First-principles data

Ge3Si3N8 [P-6], oxygen replacing nitrogen (O_N) (next to 3 Ge), 1 out of 16 / DFT (PBE) / lattice constant a: 7.954 Å / lattice constant c: 3.019 Å / mean distance from the doped site to its 3 nearest neighbours: 1.945 Å / change in volume per atom: 1.878 %
NbVO4 [I41md], (110) surface, 4.7 Å film / DFT (r2SCAN) / net magnetic moment: 0.3 μB per atom
Ni2GeSi [Pmn21] / SevenNet-0 (machine-learned potential) (remark: without LO-TO splitting) / highest zone-center phonon frequency: 339 cm⁻¹
CoIrSi4 (cobalt iridium silicide) [P4/mmm], (1 0 1) slab, 12.8 Å slab / DFT (PBE) / surface energy: 1.1 J/m²
WGeSi(1 1 0) slab [I4mm], 6.9 Å slab / DFT (PBEsol) / work function: 4.4 eV
InTe (indium telluride) [P63/mmc], neutral tellurium-on-indium antisite (Te_In), 32-atom supercell, Te-rich conditions / PBE+D3 (remark: doubtful: it includes the strain energy of another functional's geometry) / formation energy: 0.9 eV
Mn2Au5 intermetallic [C2/m], (1 0 0) slab, 4.5 Å slab / DFT (PBEsol) / work function: 4.7 eV
Ni3Sn4 intermetallic [C2/m], (1 1 0) slab, 7.6 Å slab / DFT (PBEsol) / work function: 4.5 eV
Rh2AgCu intermetallic [P1] / DFT (PBEsol) / lattice constant a: 2.719 Å / lattice constant b: 4.610 Å / lattice constant c: 4.719 Å / density: 11.28 g/cm³ / mean distance to the nearest neighbour: 2.562 Å / mean distance from Rh to its 12 nearest neighbours: 2.697 Å
Ba3In2O6 [I4/mmm], (101) surface, 12.4 Å film / DFT (PBEsol) / mean distance to the nearest neighbour: 2.238 Å / distance between the film's outermost nuclei: 11.72 Å / shortest distance between two atoms: 2.032 Å
InGa2Al2As5 [R3m] / DFT (PBEsol) / elastic Debye temperature: 321.0 K
cubic ZrN(0 0 1) slab, 6.9 Å slab / RPBE / work function: 1.9 eV [measured: ZrN (Fm-3m): work function 3.9 eV]
KNbO3 (potassium niobium oxide) [Pm], neutral vacant niobium site (Va_Nb), pure-element reservoirs, 30-atom supercell / DFT (PBE) / formation energy: 13.2 eV
BiInS3 (bismuth indium sulfide) [P21/m] / DFT (PBEsol) / lattice constant a: 6.537 Å / lattice constant b: 3.872 Å / lattice constant c: 9.790 Å / density: 5.630 g/cm³ / mean distance to the nearest neighbour: 2.636 Å / β of the conventional cell: 91.43 °
AgSbS3 [C2/m] / PET-MAD-S 1.6 (machine-learned potential) / volume: 26 Å³ per atom
Ge4S2SeTe [Pm], neutral vacant selenium site (Va_Se), pure-element reservoirs, 32-atom supercell / MACE-MPA-0 (machine-learned potential) (remark: doubtful: it includes the strain energy of another functional's geometry) / formation energy: 2.0 eV